DFT results

Crystal, Theory, Density [g cm⁻³], Signed distance to the hull of all other phases (positive above) [meV/atom], E_coh [eV atom⁻¹], measured
normal spinel zinc ferrite, DFT-r2SCAN, 5.36, 29, 4.80, "density 5.4 g/cm³ (spinel, X-ray density)"